| compound | space group | system | theory | result |
|---|---|---|---|---|
| chalcopyrite CuBS2 | - | carriers: both | full matrix elements in PBEsol, on HSE06's bands | electron mobility μe (full matrix elements) 900 cm²/Vs; μh from full matrix elements 430 cm²/Vs |
| monoclinic La2Be2O5 (101) surface | C2/c, no. 15 | - | r2SCAN | specific surface energy 1.28 J/m2 |
| TaPt2 | Immm | - | r2SCAN | mass density 20.01 g cm⁻³; E_hull (compound itself excluded from the hull) 17 meV/atom; E_coh 7.24 eV atom⁻¹; DOS(EF) 0.50 per eV per atom |
| orthorhombic TlAgMn3Te4 | Ima2, no. 46 | temperature: 300 | Boltzmann equation in r2SCAN+rVV10 | mean fractional phonon linewidth at T = 300 K from r²SCAN Boltzmann transport calculations 6.71 %; ratio of coherence conductivity κc to total lattice thermal conductivity κL at 300 K (BTE with the r2SCAN functional) 30.30 % |